DFT (r2SCAN) run on amorphous In-Ga-Zn-O (In:Ga:Zn = 3:1:2), In atom (bonded to 6 O; 3.39 Å from the defect) at interstitial H (charge -1; as H on metal; nearest metals In at 1.8 Å, In at 2.0 Å, In at 2.8 Å, In at 3.0 Å and In at 3.4 Å) (remark: not checked against measurements; a learned potential made the glass; usually not the lowest form at this charge; includes a lasting rearrangement of the glass; without the cell's charged background, about 0.2 eV higher per unit of positive charge; with the core hole its sign may differ) finished: initial-state In 1s core-level binding energy shift relative to the In average in the defect-free film = -0.09 eV, In 1s binding energy shift in the initial-state approximation, relative to the same atom without the defect = 0.03 eV
DFT (r2SCAN) run on amorphous InGaZnO4, In atom (bonded to 7 O; 3.87 Å from the defect) at an O vacancy holding one H (charge -1; as H on metal; the missing O was bonded to 2 In and 1 Zn; nearest metals In at 2.0 Å, In at 2.1 Å, Zn at 2.4 Å, Ga at 2.8 Å and Ga at 2.9 Å) (remark: not checked against measurements; a learned potential made the glass; metals trap two of the electrons, and in HSE06 such forms are almost never as stable as charge +1; without the cell's charged background, about 0.2 eV higher per unit of positive charge; with the core hole its sign may differ) finished: initial-state In 1s core-level binding energy shift relative to the In average in the defect-free film = 0.04 eV, In 1s binding energy shift in the initial-state approximation, relative to the same atom without the defect = 0.02 eV
DFT (r2SCAN) run on amorphous In-Ga oxide (In:Ga = 3:1), In atom (bonded to 6 O; 2.71 Å from the defect) at an O vacancy holding one H (charge -1; as H on metal; the missing O was bonded to 1 In and 2 Ga; nearest metals Ga at 1.7 Å, Ga at 1.9 Å, In at 2.0 Å, In at 3.2 Å and Ga at 3.2 Å) (remark: not checked against measurements; a learned potential made the glass; it may ionize in a larger cell; metals trap two of the electrons, and in HSE06 such forms are almost never as stable as charge +1; without the cell's charged background, about 0.2 eV higher per unit of positive charge; with the core hole its sign may differ) finished: initial-state In 1s core-level binding energy shift relative to the In average in the defect-free film = -0.02 eV, In 1s binding energy shift in the initial-state approximation, relative to the same atom without the defect = 0.00 eV
DFT (r2SCAN) run on amorphous In-Ga-Zn-O (In:Ga:Zn = 4:2:3), In atom (bonded to 5 O; 3.88 Å from the defect) at an O vacancy holding one H (charge -1; as H on metal; the missing O was bonded to 1 In, 1 Ga and 1 Zn; nearest metals Ga at 1.4 Å, In at 1.8 Å, Zn at 2.2 Å, In at 3.2 Å and Zn at 3.3 Å) (remark: not checked against measurements; a learned potential made the glass; it may ionize in a larger cell; metals trap two of the electrons, and in HSE06 such forms are almost never as stable as charge +1; without the cell's charged background, about 0.2 eV higher per unit of positive charge; with the core hole its sign may differ) finished: initial-state In 1s core-level binding energy shift relative to the In average in the defect-free film = 0.17 eV, In 1s binding energy shift in the initial-state approximation, relative to the same atom without the defect = -0.01 eV